Simulation summary

rev-vdW-DF2 gives a parallel bilayer of BN midway between Ab Bc and Ab Ca stacking (compressive normal stress of 0.5 GPa across the layers, letters run bottom to top, capital letters denote anions) (remark: not checked against measurements; sensitive to the choice of valence shells) an energy (enthalpy) relative to Ab Bc stacking of 4.83 meV per unit cell and a vertical distance between the nearest atomic planes of adjacent layers of 3.274 Å.